Computed values

| formula | symmetry | system | functional | result |
|---|---|---|---|---|
| Hg2In | I4/mmm | (100) surface, 7.3 Å film | GGA-PBEsol | mean distance to the nearest neighbour 3.035 Å; distance between the film's outermost nuclei 5.388 Å; shortest distance between two atoms 2.995 Å |
| PdNiSi$_2$ | Pmn2$_1$ | (010) face, 10.7 Å slab | GGA-PBEsol | mean distance to the nearest neighbour 2.330 Å; distance between the film's outermost nuclei 9.506 Å; shortest distance between two atoms 2.249 Å |
| stannous sulfide | Pnma | (010) face, 8.0 Å slab | GGA-PBEsol | mean distance to the nearest neighbour 2.553 Å; distance between the film's outermost nuclei 5.898 Å; shortest distance between two atoms 2.509 Å |
| YSc | P$\bar{6}$m2 | (11$\bar{2}$0) face, 6.9 Å slab | GGA-PBEsol | mean distance to the nearest neighbour 3.218 Å; distance between the film's outermost nuclei 5.284 Å; shortest distance between two atoms 3.169 Å |
| ferroelectric lithium metatantalate | - | (11$\bar{2}$0) face, 10.3 Å slab | GGA-PBEsol | mean distance to the nearest neighbour 1.897 Å; distance between the film's outermost nuclei 9.679 Å; shortest distance between two atoms 1.794 Å |
| PtPdSn$_8$ | C222 | (100) face, 9.8 Å slab | GGA-PBE | mean distance to the nearest neighbour 2.731 Å; distance between the film's outermost nuclei 9.053 Å; shortest distance between two atoms 2.684 Å |
| ordered Hf$_{0.5}$Ti$_{0.5}$GeSi | F222 | (110) face, 8.6 Å slab | GGA-PBEsol | mean distance to the nearest neighbour 2.551 Å; distance between the film's outermost nuclei 7.840 Å; shortest distance between two atoms 2.433 Å |
| AlP | R-3m | (0001) surface, 13.2 Å film | GGA-PBE | mean distance to the nearest neighbour 2.358 Å; distance between the film's outermost nuclei 10.63 Å; shortest distance between two atoms 2.320 Å |
| ordered Mg$_{0.25}$Zn$_{0.75}$S$_{0.75}$Se$_{0.25}$ | R3m | (11$\bar{2}$0) face, 3.9 Å slab | GGA-PBE | mean distance to the nearest neighbour 2.300 Å; distance between the film's outermost nuclei 2.440 Å; shortest distance between two atoms 2.264 Å |
| W2HfMoS4Se4 | Pm | sheet, 2 layers | PBE+D3(BJ) | mean distance to the nearest neighbour 2.467 Å; height between the outermost atoms 9.587 Å; mean spacing of the layers 6.128 Å |
| PtTe | R$\bar{3}$m | (10$\bar{1}$1) face, 13.5 Å slab | GGA-PBEsol | mean distance to the nearest neighbour 2.567 Å; distance between the film's outermost nuclei 13.99 Å; shortest distance between two atoms 2.555 Å |
| yttrium oxide chloride | P4/nmm | (101) face, 6.6 Å slab | DFT-LDA | mean distance to the nearest neighbour 2.319 Å; distance between the film's outermost nuclei 7.017 Å; shortest distance between two atoms 2.133 Å |
| CuCrBr$_4$ | P2/m | 2D sheet, layer count 1 | rVV10 | mean distance to the nearest neighbour 2.564 Å; height between the outermost atoms 3.087 Å; lattice constant a 3.711 Å; lattice constant b 6.751 Å |
| ordered HgSe$_{0.2}$Te$_{0.8}$ | Cm | (010) face, 6.8 Å slab | GGA-PBEsol | mean distance to the nearest neighbour 2.719 Å; distance between the film's outermost nuclei 5.025 Å; shortest distance between two atoms 2.597 Å |
| Ru$_2$NiAl$_3$ | Cmmm | (010) face, 6.2 Å slab | GGA-PBEsol | mean distance to the nearest neighbour 2.513 Å; distance between the film's outermost nuclei 4.170 Å; shortest distance between two atoms 2.478 Å |
| rock-salt rubidium fluoride | Fm$\bar{3}$m | (001) face, 17.2 Å slab | r²SCAN | mean distance to the nearest neighbour 2.789 Å; distance between the film's outermost nuclei 14.07 Å; shortest distance between two atoms 2.767 Å |
| ditantalum silicide | I4/mcm | (101) face, 5.9 Å slab | GGA-PBE | mean distance to the nearest neighbour 2.575 Å; distance between the film's outermost nuclei 4.229 Å; shortest distance between two atoms 2.514 Å |
| MnP-type tungsten monophosphide | - | (100) face, 14.2 Å slab | DFT-LDA | mean distance to the nearest neighbour 2.435 Å; distance between the film's outermost nuclei 13.05 Å; shortest distance between two atoms 2.400 Å |
| calcium subnitride | - | slab model of the (11$\bar{2}$0) surface, about 9 Å thick, with barium in place of the outermost calcium | GGA-PBEsol | mean distance to the nearest neighbour 2.351 Å; height between the outermost atoms 7.764 Å |
| Hf3S4Se2 | C2/m | sheet, 2 layers | PBE+D3(BJ) | mean distance to the nearest neighbour 2.558 Å; height between the outermost atoms 9.207 Å; mean spacing of the layers 5.930 Å |
| disilver oxide | - | slab model of the (111) surface, about 11 Å thick, with selenium in place of the outermost oxygen | GGA-PBEsol | mean distance to the nearest neighbour 2.095 Å; height between the outermost atoms 11.09 Å; distance from a replaced site to the nearest atom of the rest of the film 2.420 Å |
| Hf$_2$N$_2$O | C2/m | (100) face, 4.4 Å slab | GGA-PBEsol | mean distance to the nearest neighbour 2.033 Å; distance between the film's outermost nuclei 3.538 Å; shortest distance between two atoms 2.020 Å |
| Ni$_3$Sn$_2$Sb$_2$ | C2/m | (110) face, 7.7 Å slab | GGA-PBE | mean distance to the nearest neighbour 2.550 Å; distance between the film's outermost nuclei 6.839 Å; shortest distance between two atoms 2.497 Å |
| ditantalum carbide | R$\bar{3}$m | (11$\bar{2}$0) face, 6.2 Å slab | GGA-PBEsol | mean distance to the nearest neighbour 2.103 Å; distance between the film's outermost nuclei 4.535 Å; shortest distance between two atoms 2.074 Å |
| IrPt$_3$ | P4/mmm | (110) face, 7.9 Å slab | GGA-PBE | mean distance to the nearest neighbour 2.701 Å; distance between the film's outermost nuclei 5.864 Å; shortest distance between two atoms 2.663 Å |
| molybdenum | - | slab model of the (110) surface, about 9 Å thick, with niobium in place of the outermost molybdenum | GGA-PBE | mean distance to the nearest neighbour 2.730 Å; height between the outermost atoms 6.731 Å; distance from a replaced site to the nearest atom of the rest of the film 2.753 Å |
| SnZnSe$_2$ | R3m | 2D sheet, layer count 1 | PBE+D3(BJ) | mean distance to the nearest neighbour 2.563 Å; height between the outermost atoms 4.899 Å; lattice constant a 3.990 Å |
| CoNiSi | Pnma | (100) face, 9.8 Å slab | GGA-PBEsol | mean distance to the nearest neighbour 2.277 Å; distance between the film's outermost nuclei 8.987 Å; shortest distance between two atoms 2.235 Å |
| ordered In$_{0.5}$Ga$_{0.5}$P$_{0.5}$As$_{0.5}$ | R3m | (11$\bar{2}$0) face, 4.1 Å slab | GGA-PBE | mean distance to the nearest neighbour 2.414 Å; distance between the film's outermost nuclei 2.903 Å; shortest distance between two atoms 2.313 Å |
| AuGa | - | slab model of the (001) surface, about 13 Å thick, with aluminum in place of the outermost gallium | GGA-PBEsol | mean distance to the nearest neighbour 2.590 Å; height between the outermost atoms 11.01 Å; distance from a replaced site to the nearest atom of the rest of the film 2.545 Å |
| iron palladium | R$\bar{3}$m | (11$\bar{2}$0) face, 8.1 Å slab | GGA-PBE | mean distance to the nearest neighbour 2.560 Å; distance between the film's outermost nuclei 6.827 Å; shortest distance between two atoms 2.434 Å |
| orthorhombic germanium(II) sulfide | Pnma | 2D sheet, 3 ML | rev-vdW-DF2 | mean distance to the nearest neighbour 2.445 Å; height between the outermost atoms 13.18 Å; mean spacing of the layers 5.276 Å |